DFT results

crystal	symmetry	system	method	remark	result
CaMnIn5	P4/mmm	neutral In vacancy (11-fold site), 28-atom cell	LDA	-	density of electronic states g(E) within roughly 0.4 eV on either side of the Fermi level 0.580 states/eV per atom; spin polarization near the Fermi level 0.92 %; net spin magnetisation per cell 0.308 Bohr magnetons; maximum local spin moment 3.558 Bohr magnetons
monoclinic Ti5AlSb2	C2/c, no. 15	neutral V_{Al} center, 32-atom simulation cell	vdW-DF-cx	-	density of electronic states g(E) within roughly 0.4 eV on either side of the Fermi level 1.083 states/eV per atom
Ba2Cu4Zn5	C2/m	Pt substituting for Cu (next to 2 Cu and 4 Zn), 25% Pt	M11-L	-	density of electronic states g(E) within roughly 0.4 eV on either side of the Fermi level 0.390 states/eV per atom
Ti2Sn	P63/mmc	Hf substituting for Ti (14-fold site), 1 in 24	r²SCAN+SOC	-	density of electronic states g(E) within roughly 0.4 eV on either side of the Fermi level 0.766 states/eV per atom
rhombohedral HfNb4MoN6	R3, no. 146	-	BEEF-vdW	-	density of electronic states g(E) within roughly 0.4 eV on either side of the Fermi level 0.208 states/eV per atom
tetragonal La2AuGe	P4/mmm, no. 123	In_{Au} center, substituted fraction x = 1/8	r2SCAN	-	density of electronic states g(E) within roughly 0.4 eV on either side of the Fermi level 0.804 states/eV per atom
cubic V15Ru	Pm-3m, no. 221	Cr_{V} center (site 4 of 4), substituted fraction x = 1/30	OFR2	-	density of electronic states g(E) within roughly 0.4 eV on either side of the Fermi level 1.425 states/eV per atom
L10 NiFe	-	Ta_{Fe} center, substituted fraction x = 1/16	r²SCAN+rVV10	-	density of electronic states g(E) within roughly 0.4 eV on either side of the Fermi level 0.596 states/eV per atom; spin polarization near the Fermi level -49.81 %; net spin magnetisation per cell 51.32 Bohr magnetons; maximum local spin moment 3.038 Bohr magnetons
Ti8PbO9	R3m	close pair	r²SCAN+SOC	-	density of electronic states g(E) within roughly 0.4 eV on either side of the Fermi level 0.293 states/eV per atom
monoclinic Pt2NiAgCu8	P2/m, no. 10	neutral Cu_{Pt} center, 24-atom simulation cell	HSE06	-	density of electronic states g(E) within roughly 0.4 eV on either side of the Fermi level 0.258 states/eV per atom
monoclinic TiSnS4	C2/m, no. 12	-	BEEF-vdW	-	density of electronic states g(E) within roughly 0.4 eV on either side of the Fermi level 0.194 states/eV per atom
monoclinic Ta3RhCo8	P2/m, no. 10	-	PBEsol	-	density of electronic states g(E) within roughly 0.4 eV on either side of the Fermi level 1.037 states/eV per atom
trigonal MgLaZn	P31m, no. 157	Li_{Zn} center (next to 6 La and 3 Mg), substituted fraction x = 1/9	MS0	-	density of electronic states g(E) within roughly 0.4 eV on either side of the Fermi level 0.829 states/eV per atom
ScRuRh2B	P4/mmm	neutral H interstitial, 30-atom cell	r²SCAN+rVV10	-	density of electronic states g(E) within roughly 0.4 eV on either side of the Fermi level 0.495 states/eV per atom
rhombohedral Mn3CuSn2S8	R3m, no. 160	-	r2SCAN	doubtful: it relaxed to a cell whose proportions differ from the given one's by over 8%	density of electronic states g(E) within roughly 0.4 eV on either side of the Fermi level 0.317 states/eV per atom; spin polarization near the Fermi level 66.32 %; maximum local spin moment 4.219 Bohr magnetons
tetragonal V2MoPd	P4/nmm, no. 129	-	r²SCAN+SOC	doubtful: the average over energy may be far from the value at the Fermi level itself, and can even change the other way	density of electronic states g(E) within roughly 0.4 eV on either side of the Fermi level 0.798 states/eV per atom
tetragonal La2Cu2O5	P4_2/m, no. 84	Hf_{La} center, substituted fraction x = 1/8	MS1	-	density of electronic states g(E) within roughly 0.4 eV on either side of the Fermi level 0.345 states/eV per atom
hexagonal Ti2MoC2Si	P6_3mc, no. 186	Zr_{Ti} center (3-fold site), substituted fraction x = 1/16	r2SCAN	-	density of electronic states g(E) within roughly 0.4 eV on either side of the Fermi level 0.336 states/eV per atom
trigonal ordered PtSe1.6Te0.4	P-3m1, no. 164	-	vdW-DF3-opt2	-	density of electronic states g(E) within roughly 0.4 eV on either side of the Fermi level 0.319 states/eV per atom
orthorhombic Nb12Ta3Mo	Amm2, no. 38	-	r2SCAN	-	density of electronic states g(E) within roughly 0.4 eV on either side of the Fermi level 1.292 states/eV per atom; energy of mixing ΔE_mix (reference states: Nb3Mo and Nb3Ta, both in space group I4/mmm) -1.684 meV/atom
monoclinic Li2ScMnS4	P2/m, no. 10	neutral V_{S} center (next to 3 Li, 2 Mn and 1 Sc), 32-atom simulation cell	r2SCAN	-	density of electronic states g(E) within roughly 0.4 eV on either side of the Fermi level 0.120 states/eV per atom; spin polarization near the Fermi level 99.97 %; net spin magnetisation per cell 18 Bohr magnetons; maximum local spin moment 4.402 Bohr magnetons
hexagonal YNiZn4	P-6m2, no. 187	-	r²SCAN+rVV10	-	density of electronic states g(E) within roughly 0.4 eV on either side of the Fermi level 0.515 states/eV per atom
tetragonal ZrNb11Mo20	I4/mmm, no. 139	-	r2SCAN	-	density of electronic states g(E) within roughly 0.4 eV on either side of the Fermi level 0.575 states/eV per atom
Ta3AlB8	P6/mmm	Cl substituting for B (site 1 of 2), 12.5% Cl	LDA	doubtful: the average over energy may be far from the value at the Fermi level itself, and can even change the other way	density of electronic states g(E) within roughly 0.4 eV on either side of the Fermi level 0.271 states/eV per atom
rhombohedral La2BiTe	R-3m, no. 166	-	HSE06	-	density of electronic states g(E) within roughly 0.4 eV on either side of the Fermi level 0.377 states/eV per atom
monoclinic ordered Hf0.5Ti0.5WSi2	Pm, no. 6	Mo_{Ti} center, substituted fraction x = 1/4	PBEsol	-	density of electronic states g(E) within roughly 0.4 eV on either side of the Fermi level 0.465 states/eV per atom
trigonal Ni2Cu7	P-31m, no. 162	neutral Ni_{Cu} center (next to 6 Cu and 6 Ni), 27-atom simulation cell	HISS	-	density of electronic states g(E) within roughly 0.4 eV on either side of the Fermi level 0.301 states/eV per atom
tetragonal Pd4Zn2GaSn	P4/mmm, no. 123	-	LDA	-	density of electronic states g(E) within roughly 0.4 eV on either side of the Fermi level 0.409 states/eV per atom
orthorhombic nickel monoboride	Cmcm, no. 63	Li_{Ni} center, substituted fraction x = 1/12	r2SCAN	-	density of electronic states g(E) within roughly 0.4 eV on either side of the Fermi level 0.303 states/eV per atom
alpha-iron disilicide	-	Ag_{Si} center, substituted fraction x = 1/16	r²SCAN+SOC	-	density of electronic states g(E) within roughly 0.4 eV on either side of the Fermi level 0.270 states/eV per atom
tetragonal Ti2MnIr2CuGa2	P-4m2, no. 115	Sn_{Ga} center, substituted fraction x = 1/8	OFR2	-	density of electronic states g(E) within roughly 0.4 eV on either side of the Fermi level 0.354 states/eV per atom
monoclinic Hf3SnSe6Te2	Cm, no. 8	-	rVV10	-	density of electronic states g(E) within roughly 0.4 eV on either side of the Fermi level 0.317 states/eV per atom